Within DFT (r2SCAN), the (111) surface of Y3GaS6 (Cmc21) (ending in Y over S, from the bulk band edges) is found to have an ionization potential (IP) of 5.93 eV. KHoW2O8(22-1) surface (C2/c) (O-terminated, with KWO beneath, from the bulk band edges) was studied in DFT (r2SCAN) (remark: 4f levels left out), where its ionization potential (IP) equals 7.19 eV. Within DFT (r2SCAN), cubic antiperovskite Ca3BiN(100) surface (terminated by half a plane of Ca2N, with CaBi beneath, from the bulk band edges) is found to have an ionization potential (IP) of 2.19 eV. Within r²SCAN+rVV10, the (112) surface of HgCdTe2 (P-4m2) (ending in HgCdTe2 over HgCdTe2, from the bulk band edges) is found to have an ionization potential (IP) of 5.23 eV. C7H7NO5U(01-2) surface (P-1) (terminated by H (out of O2H3), with O2H2 (out of O2H3) and C beneath, from the bulk band edges) was studied in hybrid DFT (HSE06), where its ionization potential (IP) equals 7.26 eV. Within hybrid DFT (HSE06), the (10-10) surface of Ba3MgSb2O9 (P63/mmc) (ending in Ba2O2 (out of Ba2Sb2O2) over 2 O, 2 Sb (out of Ba2Sb2O2) and 4 O, from the bulk band edges) is found to have an ionization potential (IP) of 5.55 eV. Within hybrid DFT (HSE06), Ba3Bi2(PO4)4(100) surface (C2/c) (Ba-terminated, with O beneath, from the bulk band edges) is found to have an ionization potential (IP) of 6.71 eV. half-Heusler ErAuSn(100) surface (terminated by half a plane of Au, with ErSn beneath, from the bulk band edges) was studied in DFT (r2SCAN) (remark: 4f levels left out), where its ionization potential (IP) equals 3.89 eV.